Simulation summary

Formula	Method	Result
gaseous Hf(SiH3)(OMe)3	PBE0-D3(BJ)	Hf-Si bond length (central atom to ligand) 2.744 Å; Hf-O bond length (central atom to ligand) 1.900 Å; IAO charge on the central Hf 1.41 e; net Bader charge on the Hf center 2.44 e
silylation channel of the gas-phase HfCl$_4$ + SiH$_4$ reaction leading to Hf(SiH$_3$)Cl$_3$ + HCl	ωB97X-D3(BJ)	distance between the newly bonded Hf and Si atoms in the first product 2.69 Å; Mayer bond order of the first product's new hafnium–silicon bond 0.97; Hirshfeld atomic charge of hafnium in product 1 0.60 e; length of the newly formed H–Cl bond in the second product 1.28 Å; Mayer bond order (MBO) of the newly formed H–Cl bond in the second product 0.99